initially bare amorphous InGaZnO₄ surface modified by 7.7 added HCl per nm², recoil ejection of GaCl from the surface, kick along the outward normal to the group GaCl as a whole with ligands that it shared with its neighbours, which has 3 Ga-O, 1 Ga-Cl and 1 Cl-Zn bonds to the surface and whose Ga lies 4.11 Å below the highest atom, 1.16 nm² cell at 0 K, one trajectory after a recoil of 12.54 eV
functional: r²SCAN molecular dynamics
remark: may be off, as the trajectory didn't conserve energy well; a learned potential made the glass
PE gain (t = 380.26 fs): 9.06 eV
PE gain (t = 441.58 fs): 8.25 eV

Al₄Sb₃As [P-43m], La dopant on an Al site (LaAl), alloy with an ordered atomic arrangement
functional: HSE06
only stable charge state: 0.00 e

a-Ga-Zn-O (cation ratio Ga:Zn = 2:1), Zn atom (bonded to 4 O at 1.92 to 2.09 Å), defect-free, melt-quenched sample 8
functional: LAK on r²SCAN geometries
remark: such values missed their lab check; a learned potential made the glass
zinc-67 quadrupolar coupling C_Q: 22.6 MHz

the reaction MoBr4* + SiI3* → MoBr3* + SiBrI3* on Si-terminated Mo5Si3(110)
functional: rev-vdW-DF2
remark: this method puts whole depositions too far uphill
reaction energy relative to isolated adsorbed species, without coadsorbate interactions: -1.77 eV

4H-carborundum [P6₃mc], defect pair of a C antisite on the Si site and a Cl dopant on a C site (CSi–ClC), C_h–Si_k site pair, total magnetization 1 μ_B (q = 0) and 0 μ_B (q = -1)
functional: r2SCAN
remark: the same atoms are lower as another defect; depends on the cell's size; such barriers missed their lab check, and real ones can be far lower
classical electron-capture energy barrier from the crossing of the configuration-coordinate curves, initial charge 0: 0.07 eV
ΔE_b for e⁻ capture (Marcus), initial charge state 0: 0.07 eV
Marcus activation energy for hole capture by the defect in charge state -1: 2.25 eV

clean p(2×2)-reconstructed Ge(100) surface with asymmetric (buckled) dimers after uptake of 9.4 N atoms/nm², surface area of 1.28 nm² per cell
functional: RPBE//r²SCAN+rVV10
remark: a rebuilt layer, which a real surface needn't reach; r2SCAN+rVV10 missed its lab check on level shifts
vacuum level shift relative to the unmodified surface, referenced to the electrostatic potential deep in the slab: -0.08 eV

bare Ag(111), ordered monolayer of the alcohol C10H5F17O (R-OH → RO* + ½ H2, R = 1H,1H,2H,2H-perfluorodecyl), 3.47 molecules per nm², 1 per cell
functional: BEEF-vdW on rev-vdW-DF2 geometries
remark: this kind of calculation missed its lab check; such changes were mostly too negative
work function shift relative to the uncoated surface: 1.45 eV

reaction TiCpCl3* → TiCl3* + (Cp)* on Si/Ti-terminated Ti5Si3(0001)
functional: harmonic transition-state theory on rev-vdW-DF2
remark: this method missed its lab check on barriers; the program warned about an electronic state; it probably has a faster way to split; the saddle is mainly another motion than the bond's breaking
log10 of the forward rate constant in s⁻¹ at 200 °C: -0.1
log10 of the forward rate constant in s⁻¹ at 300 °C: 2.3
log10 of the forward rate constant in s⁻¹ at 400 °C: 4.0
log10 of the backward rate constant in site⁻¹ s⁻¹ at 300 °C and unit coverages: -14.9
log10 of the probability of reaction per surface impingement from the gas at 300 °C: 0.0

abstraction RhH(CO)₄(g) + Br(g) → Rh(CO)₄(g) + HBr(g)
functional: ωB97M-V//ωB97X-D3(BJ)
remark: this method missed its lab check on transition metals' reaction enthalpies
ΔH_rxn at 298 K: -70.1 kJ/mol
reaction Gibbs free energy (T = 100 °C, p = 1 bar): -81.0 kJ/mol
reaction Gibbs free energy (T = 200 °C, p = 1 bar): -83.8 kJ/mol
reaction Gibbs free energy (T = 300 °C, p = 1 bar): -86.5 kJ/mol
reaction Gibbs free energy (T = 400 °C, p = 1 bar): -89.2 kJ/mol

gaseous InH3(SMe2), name: (dimethyl sulfide)trihydridoindium
functional: binary-encounter-Bethe (BEB) theory on Hartree-Fock orbitals with an ωB97M-V threshold
remark: this method missed its lab check
peak value of the total electron ionisation cross-section Q_ion: 14.6 Å²

gallium monoarsenide (GaAs), Sb dopant on a Ga site (SbGa), lowest-energy configuration for each charge state
functional: DD-r²SCAN
diagonal component of the isotropic elastic dipole tensor, P_11 = P_22 = P_33 (charge state +2, E_F at VBM, positive for lattice expansion): 7.6 eV

Si(100)-(2×1), with one H on each dimer atom, band of the symmetric stretch of H bonded to two B (the higher in wavenumber of 2 such; one mode per cell) at the reacting site after the step Si-H* + B2H6 → Si-B2H5* + H2, 1.2 nm² cell
functional: r²SCAN+rVV10
remark: not checked against measurements; the product may have lower forms
infrared band strength per cell for out-of-plane polarisation: 0.0 km/mol

hydroxylated (-111) surface of monoclinic ZrO₂ with 4.5 bridging OH groups per nm², Cl atom (in ClP; bonded to P; accepting an H bond from O) of reacted PCl3 (split into ClP (on O) and 2 × Cl (on Zr)), θ = 0.75 nm⁻²
functional: r²SCAN ΔSCF on r²SCAN+rVV10 geometries
remark: its lab check passed, but had no case like this; other products may be lower
binding energy E_b of the chlorine 2p3/2 level with respect to the vacuum level of the surface without adsorbates (calibrated to one measured line): 203.42 eV

(0001) surface of AlN with three fluorine atoms for every four outermost aluminum atoms, Al atom (bonded to 3 Cl, and to 2 F of the surface) of intact adsorbed AlCl3, θ = 1.00 nm⁻²
functional: r²SCAN ΔSCF on r²SCAN+rVV10 geometries
remark: its lab check passed, but had no case like this; the slab has an unscreened polarization field; partly dissociated, with a bond stretched by over 18%; the slab's own field lowers the top's lines by roughly 0.55 eV against the substrate's; its calibration, in a metal, may not carry over; at best metastable, as a reacted form is lower; a bond of the surface opens
binding energy E_b of the aluminum 2p3/2 level with respect to the vacuum level of the surface without adsorbates (calibrated to one measured line): 82.46 eV

InN (space group P63mc) with 2.78% Sn occupancy of the In sites (8.9×10²⁰ Sn atoms per cm³), neutral dopants on a regular lattice, r2SCAN cell of the dopant-free crystal, SOC off
functional: HSE06 on r²SCAN geometries
remark: not checked against measurements
dopant-induced VB edge shift (host-core reference): -0.038 eV
valence-band-edge spectral weight after doping: 97 %
atom-projected weight of Sn at the valence band edge E_V: 0.2 %
host-core-aligned shift of the conduction band minimum (CBM) with doping: -0.149 eV
remaining spectral weight at the bottom of the conduction band: 99 %
tin character of the conduction band edge: 1.7 %

the gas-phase protolysis InCl3 + (CH3)2NNH2 → In(CH3N(CH3)NH)Cl2 + HCl
functional: CCSD(T)//ωB97X-D3(BJ)
ΔH_rxn at 298 K: 72.6 kJ/mol

monoclinic HfO₂(001) sandwiched between Ti₃AlC(001) electrodes, Al atom (bonded to 7 Ti at 2.72 to 2.90 Å, 1 Al at 2.74 Å and 1 Hf at 3.35 Å; bonded to the added Al; in the electrode's outer plane) at Al on Ti's site (in the electrode's outer plane) in a stack
functional: PBEsol ΔSCF on r²SCAN geometries
remark: atoms' shifts narrowly missed their lab check; one small model of the interface; the stack's own moments are left out; the frozen core made Al's shifts 12% off in test molecules
shift in the aluminum 2p binding energy from its average in the interior of the electrode in the structure without the defect: -0.25 eV
initial-state (IS) core-level shift ΔE_IS of Al 2p, with the mean binding energy inside the electrode of the defect-free system taken as zero: -0.13 eV
Al 2p final-state shift vs. the mean peak position in the electrode interior in the absence of the defect: -0.12 eV

zirconium-doped anatase TiO₂ (I41/amd), 3.12% Ti-site substitution, 9.1×10²⁰ cm⁻³, neutral dopants in a periodic supercell, lattice constants fixed at the undoped r2SCAN values, -42m site symmetry
functional: r2SCAN
remark: not checked against measurements
mean radius R_1 of the first coordination shell of Zr: 2.055 angstrom
smallest first-neighbour distance around zirconium: 2.026 angstrom
largest distance from Zr to a nearest neighbor: 2.112 angstrom
distance of Zr from the ideal lattice position: 0.00 angstrom
average first-shell distance around the replaced atom in the undoped lattice: 1.951 angstrom

o-hafnium(IV) oxide [Pca2₁], defect pair of a Zr dopant on a Hf site and interstitial O (Zr_Hf–Oᵢ), charge +1, spin 1/2, about C1 symmetry, nucleus: Hf with 7 O at 2.03 to 2.25 Å, 4.56 Å from the atom with the most spin
functional: PBEsol on HSE06 geometries
remark: this charge is never the stable one; the electron may be partly the host's own
spin density integrated over the atom's Voronoi cell: 0.003 electrons

Ge adatom on Cu(111)
functional: r²SCAN+rVV10
minimum adatom–Cu distance at the TS of the lowest-barrier hop: 2.32 angstrom
adatom height at the transition state of the easiest hop, relative to the clean surface's outermost atom: 1.83 angstrom
q_Bader(TS), lowest-barrier hop: 0.17 e
abs(m_s) of the adatom from Hirshfeld partitioning, saddle point of the lowest-barrier hop: 0.00 μB

gas-phase protolysis Ir(cod)Cp + HI → Ir(cod)I + CpH, cod: 1,5-cyclooctadiene
functional: ωB97M-V//ωB97X-D3(BJ)
remark: this method missed its lab check on transition metals' reaction enthalpies
ΔH_rxn at 298 K: 87.4 kJ/mol
reaction Gibbs free energy (T = 100 °C, p = 1 bar): 72.1 kJ/mol
reaction Gibbs free energy (T = 200 °C, p = 1 bar): 68.3 kJ/mol
reaction Gibbs free energy (T = 300 °C, p = 1 bar): 64.7 kJ/mol
reaction Gibbs free energy (T = 400 °C, p = 1 bar): 61.4 kJ/mol

non-crystalline In–Ga–Zn oxide with [In]:[Ga]:[Zn] = 2:1:3, Zn atom (bonded to 4 O; 3.78 Å from the defect) at an O vacancy (charge +2; the missing O was bonded to 1 In, 1 Ga and 2 Zn; nearest metals Zn at 2.1 Å, Zn at 2.3 Å, In at 2.4 Å, Ga at 2.4 Å and Zn at 3.3 Å)
functional: LAK on r²SCAN geometries
remark: such values missed their lab check; a learned potential made the glass
zinc-67 quadrupolar coupling C_Q: 24.0 MHz

amorphous Al2O3 on amorphous InGa3Zn2O8, W on Ga's site with added H (charge +4; 2.5 Å into the amorphous InGa3Zn2O8 from the interface; nearest its centre are O at 1.2 Å, H at 1.4 Å and W at 1.4 Å) in a stack
functional: PBEsol on HSE06 geometries
remark: atoms' shifts narrowly missed their lab check; one small model of the interface; includes a wider rearrangement of the stack; an unsure alignment; a lower structure may be missing
initial-state ΔBE(O 1s) due to the defect (single atom, higher ΔBE of 2 site types 2.9 Å from defect center): 0.94 eV
change in initial-state O 1s binding energy caused by the defect at one atom 3.0 Å from its centre: 0.76 eV
change in initial-state Zn 2p binding energy caused by the defect at one atom 3.3 Å from its centre: 1.06 eV
change in initial-state O 1s binding energy caused by the defect at one atom 3.4 Å from its centre: 0.90 eV
change in initial-state Ga 2p binding energy caused by the defect at one atom 3.5 Å from its centre: 0.64 eV
initial-state ΔBE(Zn 2p) due to the defect (single atom, lower ΔBE of 2 site types 3.7 Å from defect center): 0.63 eV

MgZnO2 (Pmc21) with H on 3.12% of the O sites (1.3×10²¹ cm⁻³), ordered alloy, periodic array of neutral dopants, site beside 2 Mg and 2 Zn, at the undoped r2SCAN lattice, site symmetry m
functional: r2SCAN
remark: not checked against measurements; another form is close in energy, and other methods may prefer it
mean radius R_1 of the first coordination shell of H: 2.094 angstrom
smallest first-neighbour distance around hydrogen: 1.933 angstrom
largest distance from H to a nearest neighbor: 2.293 angstrom
distance of H from the ideal lattice position: 0.16 angstrom
average first-shell distance around the replaced atom in the undoped lattice: 1.977 angstrom
mean linear strain ε_lin if the fixed-cell constraint were released: 0.236 %

gaseous PdCpH⁻, anion of: (cyclopentadienyl)hydridopalladium
functional: ωB97M-V//ωB97X-D3(BJ)
ground-state multiplicity: 2

Hf on Zr's site in amorphous Ni50Zr50, mean over sites
functional: RPBE on r²SCAN geometries
remark: the same calculation in r2SCAN missed its lab check; a learned potential made the glass; only 2 sites gave a value; sites were chosen for an easy hop of the host's atom
ΔQ relative to Zr self-diffusion (ΔE_m − E_b, vacancy mechanism, E_b > 0 for attraction): 0.08 eV

OH⁻ attack on the Si-Si bond of Si(OH)₃-SiH₂BH₃⁻ in water (cluster model of B-doped silicon), plus 3 explicit H2O, etchant conc. 1 M, proceeding associatively
functional: PBE0-D3(BJ)/SMD//B3LYP-D4
remark: this method missed its lab check; the change with temperature is unreliable; continuum solvation is poor at so high a charge
log10 of the per-bond transition state theory rate in s⁻¹ at 80 °C in 1 M etchant: -0.7

non-crystalline In–Ga–Zn oxide with [In]:[Ga]:[Zn] = 3:1:1, H atom (of a hydroxyl; nearest O at 0.969 and 2.46 Å; its O has Ga at 2.16 Å (which has 5 O), In at 2.20 Å (6 O), In at 2.20 Å (6 O); H at 2.05 Å) at an O vacancy holding two H (charge +2; as one H on metal and a hydroxyl; the missing O was bonded to 4 In; nearest metals In at 2.1 Å, In at 2.5 Å, In at 2.6 Å, In at 3.1 Å and In at 3.7 Å)
functional: r2SCAN
remark: such values missed their lab check, which had only other elements; a learned potential made the glass
²H quadrupolar coupling constant (C_Q): 0.286 MHz
η_Q: 0.03

Zn4SeS3 [P-43m], interstitial B, an ordered alloy, in the growth that favours it most, with chemical potentials relative to the elements of -0.04 eV for B
functional: r²SCAN with HSE06 band edges
remark: a lower state may be missing; an unsure finite-size correction; not checked against measurements
E_form at the VBM (q = +3): 0.23 eV

β-Si₃N₄(0001) with surface group densities of 6.0 nm⁻² for NH₂ and 6.0 nm⁻² for NH, etch step (*N)2ZrF2 + HF(g) + H2O(g) → (*N)ZrF3 + *NH + H2O(g) (HF breaking the Zr-N back bond, with H2O as the proton's relay; once the site has reacted with 1 HF; Zr in place of the reacting Si atom; the site also has a dative bond to *NH; the site also has a dative bond to *NH2), simulation cell of 1.50 nm²
functional: rev-vdW-DF2//r²SCAN+rVV10
remark: not checked against measurements; a proton is already shared or passed in the adsorbed state
co-adsorption energy of the two reactant molecules (negative if bound): -1.50 eV

gas-phase dissociation Cr(CO)4(NMe3) → Cr(CO)4 + NMe3
functional: ωB97M-V//ωB97X-D3(BJ)
remark: not checked against measurements
BDE(0 K): 1.42 eV

rutile SnO2 [P42/mnm], Ni on Sn's site, charge -1, spin 3/2, about D2h symmetry, nucleus: Sn with 6 O at 2.05 to 2.09 Å, 3.67 Å from the atom with the most spin, mean of 4 alike
functional: DD-PBE0 on HSE06 geometries
remark: the ground state is unsure
spin density integrated over the atom's Voronoi cell: 0.001 electrons